Calculated properties

bare Mo(110), band of the symmetric Mo-C stretch of CH bonded to two C and two Mo (mixed with the Mo-C stretch of CH bonded to two C and Mo; skeletal bend at CH bonded to two C and two Mo; one mode per cell) at the reacting site after the step RuCp2 → Ru(C5H5)* + C5H5*, 1.1 nm² cell by rev-vdW-DF2 (remark: such values missed their lab check in r2SCAN+rVV10; the product may have lower forms) -> harmonic vibrational frequency 347 cm-1
Ge dangling-bond site (backing atoms Ge, Ge, O) with incorporated hydrogen in the vicinity of the interface of GeO₂ with (001)-oriented Ge, 0.8 Å from interface 1 on the Ge side by DFT-r2SCAN (remark: one site in one model; shallow levels aren't counted; a lower structure may be missing) -> stable charge q for EV ≤ EF ≤ EC of Ge 0.00 e
gaseous Si(NMe2)3, name: tris(dimethylamido)silicon by G0W0@ωB97X-D3(BJ)//ωB97X-D3(BJ) (remark: not checked against measurements) -> binding energy of occupied level 13, counted from the highest, with levels of like energy grouped 17.2 eV, binding energy of occupied level 14, counted from the highest, with levels of like energy grouped 20.1 eV, binding energy of occupied level 15, counted from the highest, with levels of like energy grouped 20.9 eV, binding energy of occupied level 16, counted from the highest, with levels of like energy grouped 22.8 eV, binding energy of occupied level 17, counted from the highest, with levels of like energy grouped 27.4 eV, binding energy of occupied level 18, counted from the highest, with levels of like energy grouped 27.9 eV
β-phase Si₃N₄(0001) at coverages of 6.0 NH₂ nm⁻² and 6.0 NH nm⁻², reaction N-H* + AlMeCl2 → N-AlCl2* + CH4 (first ligand exchange), slab area 1.50 nm² per cell by r2SCAN+rVV10 -> slab HOMO energy vs. vacuum after reaction (any gas-phase product removed) -4.81 eV, lowest unoccupied eigenvalue of the final-state slab (E_vac = 0, any gas-phase product removed) -1.45 eV, Δμz per cell (z outward, surface after the step minus surface before, any gaseous product removed) -0.47 e Å
reaction Rh(EtCp)(chd)* + O* → Rh(cyclo[CH2CHCHCHCHCH])(EtCp)* + OH* on Rh(100), chd: 1,3-cyclohexadiene by harmonic transition-state theory on optB88-vdW//rev-vdW-DF2 (remark: the same calculation in rev-vdW-DF2 missed its lab check on barriers; an adsorbate's ring lies on the surface, and has nearly left its metal) -> log10 of the reverse reaction rate per site in s⁻¹ at unit coverages and 300 °C -27.3
Fe_3 cluster adsorbed on Ag(111), most favorable lying-down configuration by r2SCAN+rVV10 -> shortest intracluster Fe–Fe distance 2.32 Å, minimum distance to surface Ag atoms 2.64 Å, cluster charge by Bader (QTAIM) partitioning 0.69 e, net spin magnetization of the cluster by Hirshfeld partitioning 10.2 μ_B, adhesion energy relative to the free cluster frozen in its supported geometry (positive = bound) 4.93 eV
Nb_3 cluster on α-Al₂O₃(0001) hydroxylated with 15.3 bridging OH per nm², lowest-lying isomer found, unreacted with the support by DFT-PBEsol (remark: the same calculation in r2SCAN+rVV10 missed its lab check; may include a change of the surface itself; rests on an intact structure that is metastable against reacting with the surface) -> energy per atom to break the cluster up completely into isolated adatoms on the surface 2.68 eV, detachment energy of one atom to an isolated adatom 3.77 eV, energy per atom relative to the bulk metal 3.58 eV
rutile GeO2 [P42/mnm], interstitial Mn, with the pure elements as reservoirs by DFT-HSE06 (remark: a lower state may be missing; a hybrid suits this metal reservoir poorly; not checked against measurements) -> defect formation enthalpy with the Fermi energy at midgap 0.57 eV, q minimizing the formation energy E_f(q) at EF = Eg/2 above the VBM 3 e, defect formation energy at the valence band maximum (q = +4) -5.56 eV, defect formation energy at the valence band maximum (q = +3) -5.09 eV, defect formation energy at the valence band maximum (q = +2) -2.80 eV, defect formation energy at the valence band maximum (q = +1) 0.22 eV
loss of one H atom from adsorbed SiH₄ to the Ru(0001) surface, leaving SiH₃* and H*, at a chlorine precoverage of 6.9 atoms per nm², cell cross-section 1.02 nm^2 by harmonic transition-state theory on rev-vdW-DF2 (remark: this method missed its lab check on clean surfaces' barriers; any barrier to entering the layer is left out) -> log10 of the reactive sticking probability at 300 °C, assuming no blocking by the layer 0.0
α-cristobalite SiO₂(101) surface with 4.9 single silanols/nm², etch step (*O)3Si(NH2) + HCl(g) → (*O)2SiCl(NH2) + *OH (HCl breaking the Si-O back bond), supercell cross-section 1.63 nm² by HSE06-D3(BJ)//r2SCAN+rVV10 (remark: not checked against measurements; a proton is already shared or passed in the adsorbed state) -> energy change on adsorption of the intact reactant (negative if bound) -0.87 eV
a-InGaO (In:Ga = 1:2), O atom (bonded to 2 In and 1 Ga; 3.18 Å from the defect) at an O vacancy holding one H (charge +1; as H on metal; the missing O was bonded to 1 In and 2 Ga; nearest metals Ga at 1.7 Å, In at 2.2 Å, Ga at 2.4 Å, In at 3.2 Å and Ga at 3.6 Å) by DFT-r2SCAN (remark: not checked against measurements; a learned potential made the glass; without the cell's charged background, about 0.2 eV higher per unit of positive charge; with the core hole its sign may differ) -> ΔEB(O 1s, initial state) with respect to the pristine-film O average 0.00 eV, initial-state ΔBE(O 1s) vs. the same atom without the defect 0.10 eV
ordered Hf₀.₅Zr₀.₅O₂ [Pc, monoclinic], La–Al complex (La_{Zr}–Al_{Zr}), polar orthorhombic phase, Hf and Zr in alternate (001) planes, charge -1, spin 1/2, about C1 symmetry, nucleus: Hf with 7 O at 2.05 to 2.30 Å, 2.14 Å from the atom with the most spin by DFT-HSE06 (remark: this charge is never the stable one) -> atomic spin population (Voronoi partitioning) 0.005 electrons, p-orbital spin population in the atom's PAW sphere 0.001 electrons, integrated d spin density inside the atomic PAW sphere 0.002 electrons
orthorhombic hafnium oxide [Pca2₁, orthorhombic], N-for-O substitution (N_{O}), O site with Hf coordination number 4 and average bond distance 2.18 Å, supercell moment 0 μB for charge +5, 1 μB for charge +4, metastable atomic arrangement for charge +4 by DFT-r2SCAN (remark: it has rearranged away from the named sites; one charge is never the lowest (negative U); an unsure charge correction; one vibration describes it poorly; a lower structure may be missing; such values missed their lab check) -> effective phonon energy at charge +5, +5/+4 configuration coordinate 50 meV, S (q = +4, from the q = +5 geometry) 120, effective phonon energy at charge +4, +5/+4 configuration coordinate 34 meV
aqueous oxidation of the Si-H bond of SiH₂(GeH₃)-H (a SiGe cluster model) by H₂O₂ with F⁻, stepwise oxidation by 1 molar preassociated etchant with 3 added explicit waters by ωB97M-V/SMD//B3LYP-D4 (remark: this method missed its lab check) -> reactant complex (RC) electronic energy relative to infinitely separated reactants -18.1 kJ/mol, electronic energy of TS1 (Si–O bond formation and 2 H transfers) relative to the separated reactants 37.6 kJ/mol, electronic energy ΔE of the addition intermediate referenced to the free reactants 28.0 kJ/mol, ΔE_TS2 vs. isolated reactants, H-O formation + Si-H scission + O-O scission + H transfer 93.4 kJ/mol, electronic energy of the product complex relative to the isolated reactants -449.7 kJ/mol
extra Ni atom in phosphosilicate glass with one P to eight Si, charge state q = +1, electron chemical potential at midgap, average over the cells' most stable sites by DFT-r2SCAN (remark: not checked against measurements; the glass is a bond-switching model) -> dissolution energy relative to bulk Ni 1.95 eV, solution energy relative to an isolated Ni atom -2.64 eV
rhombohedral LaAlO3 [R-3c], N on O's site, net spin 2 μB at charge +1 and 1 μB at charge 0 by HISS (remark: one charge is never the lowest (negative U); the spin is unsure; from an extrapolated curve; such barriers missed their lab check, and real ones can be far lower) -> classical thermal barrier for electron capture from the 1D configuration-coordinate model, starting charge state +1 2.09 eV
bixbyite indium oxide, Te-for-O substitution (Te_{O}), μ_tot(q = +1) = 1 μB, μ_tot(q = 0) = 0 μB by DFT-HSE06 (remark: one charge is never the lowest (negative U); the host also self-traps holes; such energies were too low in their lab check) -> vertical photoluminescence energy for hole capture at charge 0 1.06 eV
tetragonal titanium dioxide [I4₁/amd, tetragonal], anatase, shearing (001) planes in the [010] direction, other stresses allowed to relax by DFT-r2SCAN (remark: past the first instability in r2SCAN) -> lowest phonon frequency on a small supercell's q-grid at shear strain γ = 21% (zone-center acoustic modes omitted, negative for an unstable mode) 2.92 THz, lowest phonon frequency on a small supercell's q-grid at shear strain γ = 24.5% (zone-center acoustic modes omitted, negative for an unstable mode) 1.95 THz
V_O with 2 N substituted for 2 adjacent O near the amorphous SiO₂/amorphous InGaZnO₄ interface (model 2), 3.2 Å from interface 1 on the amorphous InGaZnO₄ side by DFT-r2SCAN (remark: one site in one model; a nearby site is lower; a lower state of another sort isn't counted; a lower structure may be missing; involves a charge at which two N have bonded as N2 or its anion; the defect moves or rebonds away from this site; an unsure charge correction; not checked against measurements) -> passivation reaction energy (negative if exothermic) exchanging atoms with N₂ molecules and O₂ molecules, Fermi level at mid-gap of amorphous InGaZnO₄ 0.83 eV
adsorbate-free AlN(101̄0), reaction PH3(g) → PH2* + H* (dissociative adsorption; PH2 goes to the Al atom and H to the N atom) at two top atoms that face each other across a trough (bare Al and bare N), slab area 1.23 nm² per cell by RPBE//r2SCAN+rVV10 (remark: r2SCAN+rVV10 missed its lab check on barriers) -> energy barrier relative to the adsorbed reactants 0.32 eV, TS energy relative to isolated reactants -0.27 eV, backward energy barrier 1.04 eV
pre-reactive complex for the silylation reaction InF₃ + Si₂Cl₆ → In(SiCl₃)F₂ + SiCl₃F in the gas phase, 2S+1 = 1 by PBE0-D3(BJ)//ωB97X-D3(BJ) (remark: not checked against measurements) -> relative enthalpy ΔH at 298 K (isolated reactants taken as zero) -48.5 kJ/mol
loss of SiH₃ from adsorbed Si₃H₈, giving SiH₃SiH₂* and SiH₃*, on Si-terminated CoSi₂(111) already carrying 3.6 CO per nm², cell cross-section 1.12 nm^2 by RPBE//rev-vdW-DF2 (remark: the reactant is unbound in this method, so this means little) -> transition-state energy relative to the adsorbed reactant 1.27 eV
bromellite (beryllium oxide), vacancy–Ni complex (v_{Be}–Ni_{Be}), at the global minimum of its migration energy profile by DFT-HSE06 (remark: a rival form or path lies close; the supercell may bias an open shell's anisotropy; not checked against measurements) -> lowest principal value of the elastic dipole tensor for q = -2, EF = E_VBM (positive = expansive) 11.0 eV, P2 (principal elastic dipole components ordered P1 ≤ P2 ≤ P3, positive = expansive), q = -2, EF = E_VBM 14.7 eV, largest elastic dipole eigenvalue at charge -2, Fermi energy at the valence-band maximum (positive if the lattice expands) 26.5 eV
TaI₅* → TaI₄* + I* on the Si-terminated TaSi₂(101̄2) surface with 3.9 N(CH₃)₂/nm² preadsorbed, cell cross-section 1.53 nm^2 by r2SCAN+rVV10//rev-vdW-DF2 (remark: the same calculation in rev-vdW-DF2 missed its lab check on clean surfaces' barriers; the surface itself rearranges) -> TS energy vs. gas-phase reactant -0.70 eV